First-principles data

Formula & Symmetry & Functional & Electron effective mass [m_e] \\
\hline
orthorhombic KCu2Br2Cl & Cmcm & r2SCAN+rVV10 & 0.37 \\